Simulation summary

rev-vdW-DF2//r2SCAN+rVV10 predicts that the etch step (*Ge)SiF3 + *Ge-F → *Ge + *Ge + SiF4(g) (SiF4 leaving, with a neighbour's F; once the site has reacted with 2 F2; Ge in place of three of the site's Si neighbours) on Si(100)-(2×1) surface with every surface dimer terminated by one F per atom (1.18 nm^2 surface supercell) (remark: r2SCAN+rVV10 missed its lab check on desorption) has a reaction energy (to the separated products) of -0.44 eV and a desorption energy of the gaseous product of 0.30 eV.